Relaxed structures from a DFT study of these cases:
- an O vacancy with added F near the interface of amorphous Hf0.5Zr0.5O2 on amorphous SiO2
- an O vacancy near the interface of amorphous Hf0.5Zr0.5O2 on amorphous SiO2

They can include metastable forms and reference structures, such as a clean host or a free molecule. Learned potentials proposed many of the starting structures, and made any amorphous part.

A periodic cell (Hf20O149Si35Zr20, charge +1, net moment 1 μB), relaxed in HSE06:
224
Lattice="11 0 0 0 11 0 0 0 24.4819" pbc="T T T"
O 7.04 3.709 0.086
Hf 8.012 7.37 0.132
Si 7.997 2.397 0.199
Zr 3.282 10.758 0.275
O 0.752 8.695 0.468
O 1.184 3.296 0.574
Hf 4.31 7.589 0.938
O 7.039 1.28 0.957
O 9.302 2.828 1.101
Zr 10.614 4.676 1.163
O 6.222 8.008 1.222
O 1.576 0.254 1.321
Hf 10.786 10.296 1.264
O 9.038 8.754 1.379
O 8.693 5.903 1.534
Zr 7.28 10.11 1.484
O 3.974 0.875 1.916
O 3.397 9.258 1.948
O 9.078 0.168 1.993
Zr 2.226 2.12 2.087
O 0.65 5.906 2.328
O 4.224 3.361 2.525
O 3.429 6.694 2.524
Hf 5.68 1.943 2.724
O 0.232 1.617 3.013
O 7.389 3.019 3.01
O 0.218 9.093 2.955
O 5.853 10.795 2.952
Hf 9.273 1.925 3.102
O 9.815 4.166 3.241
Hf 7.881 4.993 3.215
Hf 1.676 7.653 3.307
O 7.548 9.12 3.291
Zr 9.351 8.261 3.395
O 1.694 3.578 3.451
Zr 3.723 10.467 3.558
Zr 3.957 5.023 3.686
O 5.948 5.489 3.669
O 2.563 1.031 3.969
O 8.201 0.609 4.369
Zr 0.386 5.019 4.369
O 8.341 6.657 4.358
O 10.935 7.128 4.458
O 2.738 8.778 4.588
O 5.35 1.674 4.665
O 2.197 6.008 4.68
Zr 6.715 10.087 4.854
Hf 1.132 2.03 4.997
O 9.999 2.369 5.21
O 9.257 9.086 5.304
O 4.717 10.148 5.26
O 3.915 3.895 5.398
O 7.615 4.422 5.452
O 6.175 8.174 5.527
O 0.297 0.204 5.641
Zr 6.527 6.219 5.714
O 4.47 6.322 5.655
O 1.276 3.892 5.876
Zr 9.23 0.395 6.078
O 10.172 5.317 6.059
Hf 4.163 8.369 6.231
Zr 9.816 7.328 6.254
Hf 4.461 2.172 6.372
Zr 9.038 3.657 6.587
Hf 2.775 5.167 6.637
O 2.446 1.618 6.652
O 7.325 10.664 6.72
O 8.055 6.762 7.112
O 8.415 1.842 7.205
O 0.474 8.087 7.154
Zr 0.892 10.135 7.173
O 2.802 9.623 7.447
O 4.88 0.539 7.605
O 5.954 2.837 7.638
O 3.259 6.954 7.644
O 9.877 10.357 7.763
O 3.459 3.684 7.987
O 5.105 8.72 8.017
O 0.085 3.032 8.149
O 1.252 5.557 8.067
Zr 6.801 0.925 8.243
O 5.843 5.735 8.158
O 8.861 4.282 8.507
Zr 1.887 2.236 8.56
O 0.982 0.422 8.696
Hf 1.649 7.476 8.805
Hf 7.82 6.046 9.014
Hf 4.054 10.298 9.036
Hf 5.185 3.983 9.229
Zr 10.857 4.643 9.288
O 9.815 6.518 9.343
Hf 4.875 7.289 9.426
O 3.364 1.27 9.603
O 8.401 1.133 9.705
O 0.418 8.96 9.678
O 6.09 10.466 9.668
Zr 10.159 10.798 9.75
O 3.183 8.431 9.773
O 6.905 7.583 9.867
O 5.878 2.288 10.232
O 6.941 4.596 10.217
O 3.971 5.546 10.189
O 1.468 3.609 10.411
O 1.146 6.325 10.547
Hf 8.003 2.892 10.672
O 9.071 9.303 10.719
O 9.857 3.698 10.96
Zr 10.406 7.697 10.991
O 10.912 0.978 11.085
Zr 7.06 9.352 11.067
O 5.112 8.32 11.361
O 3.913 10.585 11.356
Hf 4.222 1.63 11.467
Hf 2.503 5.154 11.575
Hf 0.31 2.653 11.963
O 8.942 6.665 11.97
O 7.304 10.883 12.244
Si 4.185 9.285 12.293
O 2.446 2.009 12.431
O 7.872 2.408 12.53
O 0.382 7.8 12.665
O 5.435 1.583 12.991
Si 6.996 1.183 13.146
O 0.99 4.403 13.077
O 3.478 5.88 13.124
O 7.249 8.209 13.081
O 2.921 8.683 13.093
Si 8.382 7.055 13.41
O 5.204 9.726 13.502
O 0.362 1.899 13.811
Si 1.9 1.469 13.912
O 2.068 10.894 13.991
O 7.706 5.86 14.248
Si 0.059 7.62 14.228
Si 6.158 8.664 14.251
O 9.647 4.19 14.389
O 9.456 7.803 14.371
Si 2.308 9.385 14.439
Si 4.321 6.034 14.492
O 5.351 7.305 14.512
Si 0.233 4.606 14.556
O 7.426 0.897 14.671
O 5.064 4.608 14.715
O 0.44 6.181 14.818
O 2.801 2.184 15.011
O 0.937 8.739 14.975
Si 8.389 4.78 15.254
O 7.039 9.378 15.4
O 3.359 9.325 15.656
O 7.216 3.815 15.847
O 0.707 3.884 15.913
O 3.475 6.291 15.863
Si 7.655 10.844 15.853
Si 5.601 3.908 16.082
O 9.203 10.913 16.348
O 4.941 2.456 16.392
Si 3.391 2.009 16.505
O 9.091 5.495 16.514
O 0.291 1.45 16.945
O 3.081 0.522 17.016
Si 3.345 9.95 17.146
O 6.83 0.273 17.162
Si 0.886 2.955 17.223
O 5.07 4.822 17.327
Si 4.204 6.204 17.317
O 2.487 2.932 17.481
Si 9.999 0.667 17.552
O 5.317 7.347 17.569
O 4.763 9.841 17.823
Si 8.92 5.731 18.094
O 2.361 9.084 18.084
O 9.144 1.813 18.343
Si 6.162 10.379 18.307
O 7.611 6.56 18.375
O 3.094 6.488 18.457
O 0.152 3.475 18.574
O 10.188 6.557 18.625
Si 6.431 7.534 18.726
O 7.003 9.047 18.674
O 10.369 10.586 18.7
O 8.709 4.338 18.866
Si 9.682 3.105 19.171
Si 2.589 7.88 19.154
O 5.975 0.279 19.611
O 1.205 7.59 19.858
Si 10.663 7.236 19.999
O 5.885 7.14 20.2
Si 9.895 10.216 20.207
O 3.62 8.373 20.317
O 9.877 8.611 20.343
O 8.423 10.777 20.55
Si 7.013 0.509 20.805
O 9.66 2.869 20.787
O 7.194 2.093 20.945
O 10.445 6.181 21.216
Si 4.699 7.559 21.213
O 10.928 10.912 21.251
Si 8.354 2.857 21.754
O 3.929 6.28 21.834
O 7.806 4.326 22.123
O 6.322 10.955 22.144
O 5.367 8.499 22.375
Si 0.447 0.34 22.707
O 1.02 1.872 22.709
O 1.039 7.512 22.68
O 5.199 4.226 22.796
Si 10.654 6.611 22.764
O 2.6 4.113 22.917
Si 3.878 5.146 23.002
O 1.74 10.284 23.044
Si 6.098 9.73 23.131
O 8.547 2.07 23.179
Si 6.687 4.63 23.261
O 9.419 7.477 23.272
Si 1.961 2.816 23.649
Si 1.598 8.678 23.607
O 6.779 6.162 23.666
O 10.775 5.386 23.831
O 10.447 0.036 23.908
O 7.47 9.342 23.91
O 3.169 8.614 24.007
O 3.061 1.814 24.304
O 3.932 5.921 24.414
O 5.235 10.277 24.411

A periodic cell (Hf20O149Si35Zr20, charge +1, net moment 1 μB), relaxed in HSE06:
224
Lattice="11 0 0 0 11 0 0 0 24.4819" pbc="T T T"
O 6.995 3.696 0.077
Hf 7.964 7.393 0.109
Si 7.975 2.399 0.178
Zr 3.199 10.805 0.324
O 0.687 8.685 0.447
O 1.097 3.319 0.558
Hf 4.261 7.641 0.947
O 7.048 1.27 0.969
O 9.278 2.839 1.072
Zr 10.572 4.738 1.129
O 6.181 8.056 1.215
Hf 10.746 10.29 1.206
O 1.478 0.323 1.343
O 8.996 8.775 1.377
O 8.642 5.909 1.476
Zr 7.262 10.123 1.507
O 3.933 0.899 1.936
O 9.129 0.206 2.045
O 3.309 9.301 2.007
Zr 2.245 2.246 2.093
O 0.561 6.027 2.284
O 4.32 3.357 2.437
O 3.402 6.763 2.543
Hf 5.702 1.936 2.72
O 7.41 3.015 3.015
O 0.196 9.158 2.955
O 5.808 10.786 2.957
O 0.308 1.921 3.107
Hf 9.273 1.971 3.114
O 1.972 3.955 3.176
O 9.803 4.21 3.21
Hf 7.846 5.013 3.175
Hf 1.67 7.743 3.33
O 7.525 9.144 3.305
Zr 9.344 8.313 3.411
Zr 3.841 4.988 3.577
O 5.93 5.502 3.627
Zr 3.693 10.537 3.598
O 2.542 1.134 3.978
Zr 0.401 5.077 4.277
O 8.312 6.681 4.32
O 8.167 0.625 4.374
O 10.909 7.177 4.453
O 5.315 1.66 4.658
O 2.171 6.099 4.697
O 2.702 8.845 4.661
Zr 6.687 10.114 4.875
Hf 1.068 1.949 5.093
O 9.942 2.323 5.219
O 3.947 3.936 5.346
O 9.195 9.095 5.332
O 4.682 10.168 5.304
O 7.605 4.429 5.414
Zr 6.501 6.215 5.623
O 6.147 8.203 5.57
O 0.263 0.167 5.705
O 1.315 3.869 5.672
O 4.452 6.372 5.663
O 10.17 5.311 5.975
Zr 9.176 0.391 6.108
Zr 9.77 7.303 6.246
Hf 4.158 8.373 6.244
Hf 4.433 2.225 6.36
Zr 9.048 3.679 6.557
Hf 2.79 5.187 6.579
O 2.455 1.579 6.669
O 7.29 10.701 6.732
O 8.011 6.689 7.079
O 0.4 8.162 7.108
O 8.395 1.878 7.217
Zr 0.819 10.18 7.316
O 4.875 0.562 7.602
O 5.915 2.867 7.629
O 3.326 6.911 7.713
O 2.683 9.488 7.745
O 9.848 10.426 7.845
O 0.106 3.084 7.92
O 1.192 5.623 7.855
O 3.445 3.729 7.955
O 5.016 8.76 8.08
O 5.819 5.739 8.233
Zr 6.819 1.029 8.273
O 8.881 4.283 8.494
Zr 1.877 2.282 8.608
Hf 1.613 7.476 8.655
O 0.942 0.488 8.835
Hf 7.821 6.02 9.022
Hf 4.138 10.418 9.015
Zr 10.903 4.615 9.194
O 9.826 6.594 9.194
Hf 5.167 3.965 9.3
Hf 4.909 7.229 9.395
O 3.402 1.311 9.582
O 6.162 10.49 9.613
O 8.434 1.147 9.705
O 0.43 8.948 9.694
O 6.925 7.612 9.803
Zr 10.163 10.895 9.877
O 3.038 8.017 10.133
O 5.988 2.236 10.158
O 1.373 3.474 10.203
O 6.962 4.571 10.231
O 1.069 6.279 10.319
O 4.062 5.627 10.427
Hf 8.104 2.917 10.686
O 9.138 9.29 10.791
O 9.903 3.813 10.932
Zr 10.397 7.612 10.867
Zr 7.126 9.371 10.988
O 10.727 1.123 11.209
O 5.168 8.396 11.315
O 4.002 10.659 11.296
Hf 4.271 1.754 11.436
Hf 2.661 6.639 11.621
O 8.825 6.561 11.694
Hf 0.433 2.833 11.987
Si 4.304 9.397 12.245
O 7.257 10.858 12.247
O 2.523 2.122 12.411
O 7.916 2.397 12.525
O 0.706 7.246 12.52
O 2.964 8.659 12.86
O 5.467 1.633 12.975
O 7.223 8.133 12.98
Si 7.016 1.192 13.136
Si 8.355 6.949 13.171
O 0.67 4.329 13.339
O 3.43 6.107 13.368
O 5.205 9.69 13.562
O 0.431 1.747 13.733
Si 1.974 1.453 13.843
O 2.325 10.882 13.799
O 9.579 7.742 13.885
O 7.761 5.788 14.1
Si 0.152 7.432 14.059
Si 6.244 8.631 14.231
Si 2.329 9.367 14.26
O 0.892 8.758 14.589
O 7.435 0.905 14.667
Si 4.341 6.109 14.685
O 5.467 7.303 14.657
Si 0.146 4.576 14.837
O 4.986 4.631 14.839
O 9.572 4.161 14.931
O 2.798 2.118 15.033
O 0.357 6.192 15.039
O 7.21 9.353 15.293
Si 8.253 4.935 15.406
O 3.257 9.161 15.541
Si 7.758 10.823 15.799
O 7.136 3.918 15.979
O 0.793 3.892 16.145
O 3.578 6.383 16.096
Si 5.53 3.865 16.17
O 4.991 2.35 16.349
O 9.313 10.905 16.254
Si 3.451 1.883 16.486
O 8.627 5.997 16.573
O 3.226 0.364 16.932
O 0.391 1.362 16.974
Si 3.445 9.79 17.021
O 6.97 0.142 17.162
Si 0.998 2.839 17.349
Si 10.058 0.611 17.518
O 4.931 4.627 17.479
Si 4.289 6.114 17.532
O 4.944 9.586 17.501
O 2.599 2.744 17.556
O 5.579 7.048 17.777
Si 8.937 5.825 18.148
O 2.503 9.023 18.072
Si 6.22 10.21 18.221
O 9.195 1.748 18.305
O 8.919 4.273 18.524
O 10.302 6.577 18.55
O 3.215 6.488 18.675
O 7.071 8.933 18.731
O 10.351 10.504 18.663
O 0.299 3.265 18.751
Si 6.554 7.424 19
Si 9.733 3.041 19.125
O 7.809 6.466 19.063
Si 2.642 7.907 19.24
O 5.9 0.12 19.507
O 1.213 7.678 19.865
Si 10.682 7.258 19.965
Si 9.848 10.199 20.175
O 9.848 8.598 20.336
O 5.856 7.194 20.428
O 3.607 8.463 20.433
O 8.366 10.756 20.491
Si 6.918 0.426 20.718
O 9.508 2.9 20.73
O 7.071 2.015 20.88
O 10.447 6.192 21.171
O 10.863 10.935 21.215
Si 4.621 7.601 21.362
Si 8.207 2.82 21.694
O 3.806 6.319 21.905
O 7.642 4.282 22.064
O 6.226 10.872 22.059
O 5.269 8.473 22.577
Si 0.379 0.355 22.676
O 0.962 1.884 22.693
Si 10.608 6.64 22.721
O 0.99 7.552 22.651
O 5.097 4.248 22.849
O 2.511 4.143 22.939
O 1.671 10.309 23.036
O 8.451 2.061 23.131
Si 3.783 5.17 23.058
O 9.356 7.492 23.226
Si 6.028 9.768 23.183
Si 6.607 4.622 23.266
Si 1.543 8.707 23.593
Si 1.876 2.834 23.651
O 6.744 6.152 23.671
O 10.733 5.419 23.788
O 10.366 0.045 23.865
O 7.423 9.405 23.933
O 3.099 8.667 24.047
O 2.991 1.857 24.328
O 5.169 10.367 24.433
O 3.859 5.95 24.47

A periodic cell (FHf20O149Si35Zr20, net moment 1 μB), relaxed in r2SCAN:
225
Lattice="11 0 0 0 11 0 0 0 24.4819" pbc="T T T"
O 7.066 3.691 0.062
Hf 8.054 7.351 0.145
Si 8.024 2.377 0.19
Zr 3.294 10.747 0.265
O 0.795 8.654 0.483
O 1.227 3.281 0.555
O 7.07 1.254 0.943
Hf 4.333 7.575 0.93
O 9.339 2.785 1.083
Zr 10.622 4.662 1.151
O 6.249 7.976 1.217
Hf 10.793 10.268 1.25
O 1.567 0.27 1.289
O 8.704 5.809 1.435
O 9.068 8.731 1.378
Zr 7.299 10.085 1.487
O 3.986 0.865 1.899
O 3.402 9.242 1.928
O 9.12 0.144 2.039
Zr 2.255 2.135 2.088
O 0.674 5.908 2.29
O 4.241 3.334 2.489
O 3.437 6.684 2.501
Hf 5.712 1.936 2.719
O 5.857 10.803 2.95
O 0.259 1.68 3.025
O 7.404 3.039 2.958
O 0.287 9.175 2.983
Hf 9.286 1.947 3.112
O 9.822 4.172 3.229
Hf 7.888 5.022 3.176
Hf 1.684 7.651 3.267
O 7.53 9.115 3.291
O 1.771 3.624 3.452
Zr 9.409 8.409 3.515
O 5.939 5.487 3.598
Zr 3.729 10.461 3.556
Zr 3.936 5.001 3.665
O 2.58 1.042 3.976
O 8.171 0.682 4.367
Zr 0.387 5.046 4.372
O 8.335 6.668 4.351
O 10.988 7.139 4.429
O 2.764 8.767 4.567
O 5.387 1.706 4.665
O 2.221 6.014 4.68
Zr 6.735 10.118 4.874
Hf 1.138 2.054 4.997
O 9.997 2.4 5.221
O 4.718 10.19 5.277
O 3.928 3.903 5.408
O 7.591 4.401 5.396
O 9.142 9.268 5.394
O 6.177 8.195 5.517
O 0.295 0.227 5.612
O 4.484 6.324 5.649
Zr 6.535 6.222 5.664
O 1.294 3.9 5.891
Zr 9.214 0.428 6.096
O 10.171 5.294 6.073
Zr 9.768 7.356 6.181
Hf 4.171 8.382 6.205
Hf 4.476 2.185 6.364
O 2.454 1.625 6.646
Zr 8.999 3.687 6.586
Hf 2.781 5.186 6.635
O 7.285 10.712 6.764
O 8.008 6.693 7.114
O 0.471 8.12 7.139
Zr 0.907 10.149 7.139
O 8.393 1.875 7.246
O 2.832 9.68 7.387
O 4.869 0.58 7.623
O 5.939 2.906 7.644
O 3.214 7.01 7.588
O 9.898 10.418 7.786
O 3.445 3.705 8.014
O 5.104 8.754 8.003
O 1.25 5.554 8.089
O 0.062 3.009 8.168
O 5.795 5.729 8.203
Zr 6.789 0.979 8.298
Zr 1.883 2.24 8.553
O 8.82 4.256 8.561
O 1.055 0.388 8.723
Hf 1.621 7.478 8.79
Hf 7.798 6.047 9.02
Hf 4.012 10.326 9.008
Hf 5.161 4.015 9.248
Zr 10.835 4.644 9.296
O 9.78 6.505 9.394
Hf 4.861 7.332 9.411
O 3.393 1.322 9.631
O 8.419 1.137 9.749
O 3.153 8.476 9.739
O 0.401 8.95 9.702
O 6.039 10.476 9.722
Zr 10.172 10.786 9.764
O 6.903 7.604 9.87
O 3.859 5.667 10.093
O 5.923 2.262 10.188
O 6.902 4.624 10.267
O 1.486 3.623 10.423
O 1.119 6.353 10.579
Hf 7.996 2.916 10.671
O 9.049 9.297 10.734
O 9.866 3.702 10.991
Zr 10.392 7.695 11.02
O 10.953 0.968 11.101
Zr 7.039 9.356 11.089
F 4.041 3.644 11.311
O 5.077 8.272 11.381
O 3.861 10.546 11.381
Hf 4.229 1.555 11.5
Hf 2.489 5.196 11.555
Hf 0.326 2.651 11.956
O 8.951 6.637 12.036
Si 4.155 9.245 12.303
O 7.367 10.873 12.295
O 2.433 1.904 12.437
O 7.862 2.433 12.54
O 0.359 7.859 12.716
O 5.452 1.528 13.018
O 1.014 4.399 13.072
O 3.455 5.927 13.121
O 7.241 8.196 13.113
O 2.9 8.659 13.128
Si 7.028 1.184 13.164
Si 8.376 7.052 13.46
O 5.196 9.715 13.489
O 0.343 1.918 13.823
Si 1.867 1.429 13.92
O 1.972 10.852 14.062
O 7.693 5.86 14.304
Si 0.042 7.615 14.271
Si 6.143 8.666 14.267
O 9.638 4.162 14.361
O 9.437 7.807 14.44
Si 0.228 4.581 14.534
Si 4.298 6.042 14.489
O 5.336 7.308 14.546
Si 2.291 9.35 14.479
O 7.445 0.928 14.704
O 5.043 4.608 14.703
O 0.412 6.155 14.814
O 2.795 2.151 15.002
O 0.954 8.675 15.068
Si 8.394 4.742 15.254
O 7.012 9.398 15.42
O 3.393 9.32 15.658
O 7.207 3.788 15.842
O 0.707 3.868 15.899
O 3.442 6.28 15.864
Si 7.661 10.854 15.869
Si 5.591 3.901 16.066
O 9.218 10.894 16.345
O 4.939 2.443 16.38
Si 3.388 1.996 16.495
O 9.136 5.404 16.524
O 0.305 1.437 16.947
O 3.078 0.514 17.03
Si 3.366 9.943 17.148
O 6.867 0.286 17.201
Si 0.889 2.952 17.212
O 5.064 4.819 17.316
Si 4.182 6.193 17.313
O 2.493 2.934 17.471
Si 10.008 0.655 17.551
O 5.28 7.357 17.566
O 4.788 9.852 17.818
Si 8.917 5.707 18.087
O 2.38 9.069 18.076
O 9.15 1.81 18.334
O 7.585 6.532 18.277
Si 6.184 10.374 18.326
O 3.075 6.459 18.465
O 0.151 3.484 18.559
O 10.169 6.565 18.613
Si 6.427 7.515 18.699
O 7.018 9.025 18.669
O 10.37 10.57 18.699
O 8.704 4.338 18.908
Si 9.688 3.099 19.172
Si 2.592 7.866 19.153
O 5.974 0.252 19.642
O 1.196 7.609 19.849
Si 10.655 7.232 19.992
O 5.902 7.103 20.177
Si 9.896 10.205 20.21
O 3.641 8.358 20.302
O 9.856 8.598 20.347
O 8.427 10.776 20.553
Si 7.021 0.515 20.826
O 9.694 2.844 20.785
O 7.213 2.102 20.926
O 10.454 6.159 21.194
Si 4.725 7.547 21.202
O 10.944 10.898 21.238
Si 8.383 2.851 21.75
O 3.946 6.275 21.827
O 7.849 4.327 22.112
O 6.342 10.983 22.18
O 5.405 8.509 22.334
Si 0.451 0.317 22.706
O 1.021 1.852 22.706
Si 10.677 6.576 22.749
O 1.061 7.487 22.662
O 5.232 4.22 22.769
O 2.625 4.096 22.884
Si 3.903 5.129 22.991
O 1.741 10.256 23.037
Si 6.129 9.721 23.135
O 8.572 2.047 23.162
Si 6.72 4.632 23.249
O 9.451 7.454 23.265
Si 1.989 2.797 23.629
O 6.797 6.171 23.638
Si 1.623 8.644 23.604
O 10.815 5.333 23.783
O 7.506 9.323 23.891
O 10.431 10.999 23.887
O 3.203 8.581 23.97
O 3.111 1.791 24.239
O 3.956 5.896 24.407
O 5.261 10.236 24.424

A periodic cell (FHf20O149Si35Zr20, charge +1), relaxed in r2SCAN:
225
Lattice="11 0 0 0 11 0 0 0 24.4819" pbc="T T T"
O 7.064 3.715 0.112
Hf 8.046 7.377 0.128
Si 8.021 2.397 0.217
Zr 3.314 10.759 0.269
O 0.78 8.693 0.482
O 1.235 3.309 0.561
Hf 4.34 7.58 0.938
O 7.065 1.269 0.958
O 9.336 2.82 1.109
Zr 10.651 4.667 1.172
O 6.255 8.014 1.23
O 1.612 0.264 1.333
Hf 10.823 10.309 1.284
O 9.072 8.749 1.383
O 8.717 5.883 1.486
Zr 7.295 10.104 1.48
O 4.017 0.869 1.909
O 9.112 0.163 2.024
O 3.413 9.242 1.958
Zr 2.281 2.151 2.083
O 0.643 5.966 2.332
O 4.251 3.337 2.513
O 3.443 6.677 2.511
Hf 5.713 1.931 2.74
O 0.272 1.671 2.99
O 7.419 3.007 2.998
O 0.257 9.121 2.975
O 5.886 10.78 2.958
Hf 9.301 1.929 3.106
O 9.831 4.174 3.245
Hf 7.883 4.997 3.162
Hf 1.713 7.673 3.295
O 7.573 9.105 3.301
O 1.749 3.644 3.421
Zr 9.386 8.269 3.409
O 5.952 5.467 3.622
Zr 3.773 10.472 3.563
Zr 3.935 5 3.697
O 2.619 1.063 4.002
O 8.372 6.638 4.32
O 8.199 0.621 4.383
Zr 0.386 5.068 4.371
O 10.97 7.182 4.511
O 2.785 8.774 4.585
O 5.343 1.641 4.668
O 2.213 6.033 4.691
Zr 6.766 10.06 4.891
Hf 1.141 2.05 4.988
O 10.003 2.353 5.2
O 4.767 10.13 5.279
O 0.273 0.18 5.45
O 3.828 3.811 5.39
O 7.622 4.391 5.381
O 9.227 9.108 5.358
O 6.215 8.13 5.53
O 4.497 6.229 5.652
Zr 6.552 6.162 5.696
O 1.238 3.903 5.858
Zr 9.249 0.398 6.075
O 10.164 5.343 6.065
Hf 4.221 8.309 6.207
Hf 4.354 2.084 6.348
Zr 9.83 7.349 6.308
Zr 9.035 3.657 6.532
O 2.306 1.479 6.697
Hf 2.759 5.111 6.667
O 7.401 10.599 6.792
Zr 1.115 10.255 6.978
O 8.043 6.743 7.117
O 8.365 1.857 7.191
O 0.467 8.239 7.178
O 2.9 9.499 7.245
O 5.853 2.875 7.472
O 3.282 6.926 7.642
O 4.86 0.514 7.652
O 10.2 10.64 7.814
O 3.356 3.632 8.03
O 1.201 5.616 7.992
O 0.155 2.981 8.105
O 5.113 8.795 8.056
Zr 6.784 0.993 8.24
O 5.841 5.689 8.151
O 8.852 4.28 8.431
O 1.72 0.026 8.771
Hf 1.603 7.489 8.768
Zr 1.815 2.083 8.869
Hf 7.808 6.003 9.035
Hf 3.776 10.34 8.996
Hf 5.155 3.966 9.155
Zr 10.844 4.619 9.207
O 9.803 6.526 9.286
Hf 4.841 7.312 9.363
O 8.45 1.077 9.733
O 3.113 8.425 9.717
O 3.596 1.446 9.753
O 0.399 8.935 9.797
Zr 10.222 10.711 9.77
O 6.122 2.278 9.856
O 6.906 7.592 9.851
O 3.902 5.569 10.084
O 5.944 10.685 10.079
O 6.944 4.563 10.243
O 0.244 1.295 10.385
O 1.433 3.63 10.428
O 1.143 6.304 10.54
O 9.013 9.208 10.617
Hf 7.991 2.809 10.734
O 9.767 3.831 10.843
Zr 10.383 7.62 11.012
Zr 7.016 9.266 11.139
F 4.193 3.424 11.241
Hf 4.869 1.278 11.309
O 5.017 8.178 11.309
O 3.697 10.467 11.257
Hf 2.533 5.09 11.466
Hf 0.079 2.626 11.92
O 8.966 6.564 12.06
Si 4.088 9.201 12.18
O 6.796 2.005 12.251
O 7.795 10.607 12.414
O 9.251 1.831 12.487
O 1.684 1.803 12.628
O 0.365 7.871 12.687
Si 7.9 1.06 13.035
O 0.766 4.25 13.078
O 3.355 5.842 13.105
O 7.212 8.098 13.051
O 4.21 1.343 13.151
O 2.953 8.639 13.174
O 5.298 9.741 13.2
Si 8.384 7.026 13.473
Si 2.715 1.321 13.733
Si 6.107 8.679 14.143
Si 0.054 7.635 14.244
O 2.13 10.883 14.178
O 9.504 4.133 14.411
O 7.659 5.907 14.377
O 5.224 7.372 14.425
O 9.442 7.846 14.402
Si 0.099 4.58 14.54
Si 4.222 6.065 14.453
Si 2.365 9.352 14.529
O 7.69 0.985 14.627
O 5.016 4.669 14.715
O 0.357 6.148 14.775
O 2.675 2.272 15.032
O 0.989 8.679 15.041
Si 8.313 4.769 15.335
O 6.967 9.452 15.269
O 3.448 9.284 15.736
O 3.388 6.342 15.832
Si 7.628 10.869 15.803
O 0.57 3.817 15.873
O 7.127 3.827 15.914
Si 5.509 3.967 16.102
O 4.848 2.523 16.421
Si 3.299 2.063 16.505
O 9.114 10.817 16.456
O 9.1 5.417 16.577
O 6.656 0.331 16.996
O 3.062 0.548 16.978
O 0.187 1.418 16.953
Si 0.776 2.933 17.205
Si 3.332 9.988 17.197
O 4.987 4.906 17.331
Si 4.144 6.301 17.278
O 2.37 2.942 17.499
O 5.278 7.448 17.457
Si 9.927 0.628 17.614
O 4.684 9.912 18.016
Si 8.847 5.715 18.139
O 2.29 9.159 18.11
O 7.533 6.578 18.294
Si 6.146 10.463 18.253
O 9.049 1.781 18.385
O 0.031 3.489 18.536
O 3.073 6.589 18.451
O 7.03 9.123 18.518
Si 6.398 7.625 18.618
O 10.105 6.55 18.672
O 10.344 10.57 18.761
O 8.597 4.335 18.938
Si 9.592 3.097 19.185
Si 2.533 7.952 19.177
O 6.088 0.385 19.547
O 1.141 7.626 19.849
Si 10.613 7.233 20.03
O 5.84 7.283 20.101
Si 9.882 10.2 20.272
O 3.537 8.422 20.376
O 9.812 8.594 20.406
O 8.432 10.795 20.644
Si 7.024 0.55 20.827
O 9.665 2.858 20.8
O 7.188 2.133 21.004
O 10.457 6.155 21.235
Si 4.682 7.604 21.187
O 10.953 10.884 21.281
Si 8.379 2.873 21.792
O 3.978 6.273 21.787
O 6.262 10.96 22.116
O 7.863 4.353 22.169
O 5.379 8.495 22.372
Si 0.468 0.341 22.729
O 1.039 1.876 22.709
O 1.079 7.501 22.683
O 5.236 4.227 22.794
Si 10.693 6.596 22.776
O 2.632 4.117 22.881
Si 3.911 5.152 22.971
Si 6.115 9.73 23.122
O 1.763 10.285 23.06
O 8.579 2.065 23.201
Si 6.715 4.643 23.286
O 9.465 7.476 23.284
Si 2 2.823 23.631
Si 1.627 8.671 23.618
O 6.783 6.182 23.679
O 10.822 5.363 23.827
O 10.463 0.049 23.932
O 7.504 9.347 23.875
O 3.203 8.607 24.004
O 3.108 1.818 24.277
O 3.948 5.931 24.385
O 5.278 10.263 24.43
